r2SCAN+rVV10 run on bare MgO(100), surface O atom (bonded to 4 Mg, and to Al of the adsorbate; 0.3 Å above the adsorbate-free surface's top heavy atom) beside the adsorbed product of the step AlMe3 → AlMe2* + Me*, coverage 0.71 per nm² (remark: the product may have lower forms) finished: O-Mg bond length (min) = 2.20 Å, maximum O–Mg bond length = 2.30 Å, bond length between surface O and adsorbate Al = 1.92 Å
harmonic transition-state theory on rev-vdW-DF2 run on reaction Ti(N(CH3)2)2Cl2* → Ti(N(CH3)2)2Cl* + Cl* on Si/Ti-terminated C54-TiSi2(131) (axes a < b < c) (remark: this method missed its lab check on barriers; the saddle has no imaginary mode on a rigid slab; it probably has a faster way to split) finished: log10 of the forward rate constant in s⁻¹ at 200 °C = 7.9, log10 of the forward rate constant in s⁻¹ at 300 °C = 8.9, log10 of the forward rate constant in s⁻¹ at 400 °C = 9.6, log10 kb (s⁻¹ per site, unit coverages) at 300 °C = -0.6, log10 of the reactive sticking probability at 300 °C = 0.0
harmonic transition-state theory on RPBE//rev-vdW-DF2 run on reaction Ni(dmap)2* → Ni(CH3N(CH3)CH2C(CH3)O)(dmap)* + H* on Al/Ni-terminated NiAl(110) precovered with 4.9 C2H5 per nm², 1.64 nm² cell, dmap: 1-dimethylamino-2-propoxide (remark: the barrier may be too high, as the path starts above the reactants' lowest state; may be too fast, as any rise to the separated fragments isn't counted; the reactant is unbound in this method, so this means little) finished: log10 of the forward rate constant in s⁻¹ at 200 °C = -11.7, log10 of the forward rate constant in s⁻¹ at 300 °C = -7.4, log10 of the forward rate constant in s⁻¹ at 400 °C = -4.4
optB88-vdW//rev-vdW-DF2 run on MoO2Cl(ads) → MoOCl(ads) + O(ads) on Si-terminated Mo3Si(110) at an O precoverage of 8.9 nm⁻², 1.35 nm² cell (remark: the same calculation in rev-vdW-DF2 missed its lab check on clean surfaces' barriers; the layer has a lower arrangement that the search missed; the barrier may be far too high, as the path may not begin at the reactant's lowest pose; the surface itself rearranges; the layer rearranges into a higher form than its reference, and a lower one may exist; the clean surface was searched harder than the layer) finished: ΔETS relative to the clean surface (gas-phase reference for both) = -0.30 eV
DD-PBE0 on HSE06 geometries run on monoclinic ZrO2 (P21/c), nitrogen at the oxygen position next to yttrium at the zirconium position, charge +1, spin 1/2, on the O site with 3 Zr at a mean 2.09 Å, about C1 symmetry, nucleus: O with 3 Zr at 2.08 to 2.17 Å, 2.63 Å from the atom with the most spin finished: ¹⁷O Fermi contact term = -4.73 MHz, axial component of the ¹⁷O hyperfine tensor, (A∥ − A_iso)/2 = -4.91 MHz, ¹⁷O quadrupole coupling constant = 0.61 MHz, integrated spin magnetization in the atom's Voronoi volume = 0.030 electrons
r2SCAN ΔSCF on r2SCAN+rVV10 geometries run on clean, dimerized Si0.5Ge0.5(100) with p(2x2) dimer buckling, O atom (bonded to O, and to Ge of the surface) of intact adsorbed O3, coverage 0.82 per nm² (remark: not checked against measurements; one random arrangement of the alloy; at best metastable, as a reacted form is lower; less sure, as electrons probably drifted into a level that the hole pulls down) finished: ΔBE(O 1s) vs. O bonded to O in O3(g) = -5.04 eV, ΔBE_final-state(O 1s) relative to O bonded to O in O3(g) = -3.60 eV
r2SCAN run on amorphous In-Ga-Zn-O (In:Ga:Zn = 3:2:1), Zn atom (bonded to 4 O; 3.20 Å from the defect) at interstitial H (charge -1; as H on metal; nearest metals In at 1.8 Å, In at 1.9 Å, In at 2.7 Å, In at 3.0 Å and Zn at 3.2 Å) (remark: such values missed their lab check; a learned potential made the glass; usually not the lowest form at this charge; the sign means little, as η is near 1) finished: ⁶⁷Zn quadrupole coupling constant (C_Q) = -12.9 MHz, EFG asymmetry parameter η = 0.99
PBEsol run on (0001) face of beta-Si3N4 carrying 6.0 NH2 sites and 6.0 NH sites per nm², band of the rock of NH2 bonded to Si (5 modes per cell) at the reacting site before the step N-H* + Hf(NEtMe)4 → N-Hf(NEtMe)3* + HNEtMe, 1.5 nm² cell (remark: not checked against measurements) finished: absolute IR intensity A per cell (E-field perpendicular to the surface) = 3.8 km/mol